At the r²SCAN level, Pr₂(CN₂)₃ [C2/m] shows an energy separation between the two highest valence bands of 0.35 eV.
At the r²SCAN+rVV10 level, CsSr₂Cl₅ [Immm] shows an energy separation between the two highest valence bands of 0.13 eV.
According to r²SCAN, Cs2KNaH4 [P2/m] has an energy separation between the two highest valence bands of 0.08 eV.
At the r²SCAN level, YBiCu₂O₂S₂ [P4mm] shows an energy separation between the two highest valence bands of 0.00 eV.
According to r²SCAN+rVV10, CsAu2AsSe4 [I222] has an energy separation between the two highest valence bands of 0.34 eV.
According to r²SCAN+rVV10, Rb₄SnO₃ [Cc] has an energy separation between the two highest valence bands of 0.09 eV.
At the r²SCAN level, CaBi4Ti4O15 [Cmc21] shows an energy separation between the two highest valence bands of 0.00 eV.
According to r²SCAN, Ba4Sb2O9 [P63/mmc] has an energy separation between the two highest valence bands of 0.00 eV.
At the r²SCAN+rVV10 level, LiGaCl₄ [I-4] shows an energy separation between the two highest valence bands of 0.00 eV.
According to r²SCAN+rVV10, C₁₃H₁₀N₂O₄ [P-1] has an energy separation between the two highest valence bands of 0.15 eV.
According to r²SCAN+rVV10, C₂₂H₂₈N₂O₂S₂ [C2] has an energy separation between the two highest valence bands of 0.02 eV.
At the r²SCAN+rVV10 level, Tl₁₀Hg₃Cl₁₆ [I4/m] shows an energy separation between the two highest valence bands of 0.00 eV.
At the r²SCAN level, CaCu₂O₄ [Pmna] shows an energy separation between the two highest valence bands of 0.00 eV.
At the r²SCAN+rVV10 level, C₁₃H₁₁Cl₂N₂Sb [P2₁/m] shows an energy separation between the two highest valence bands of 0.00 eV.
According to r²SCAN+rVV10, CH₅N₇O₃ [C2/c] has an energy separation between the two highest valence bands of 0.00 eV.
According to r²SCAN+rVV10, C₁₂H₁₄BrNO₂ [P2₁] has an energy separation between the two highest valence bands of 0.07 eV.
At the r²SCAN+rVV10 level, C₂₄H₃₄Cl₄N₂O₄Ti [P-1] shows an energy separation between the two highest valence bands of 0.06 eV.
According to r²SCAN, LiBaLaS₃ [Pnma] has an energy separation between the two highest valence bands of 0.00 eV.
According to r²SCAN, PbBiO₂I [I4mm] has an energy separation between the two highest valence bands of 0.01 eV.
At the r²SCAN level, LiSr4B3N6 [Im-3m] shows an energy separation between the two highest valence bands of 0.00 eV.
According to r²SCAN, K2HfTe3O12 [R-3m] has an energy separation between the two highest valence bands of 0.00 eV.
According to r²SCAN+rVV10, Cs2Sn2SeS2 [C2/m] has an energy separation between the two highest valence bands of 0.69 eV.
According to r²SCAN, BaReN₃ [C2/c] has an energy separation between the two highest valence bands of 0.00 eV.
At the r²SCAN+rVV10 level, Ta(NH₃)₃F₅ [P2₁/c] shows an energy separation between the two highest valence bands of 0.00 eV.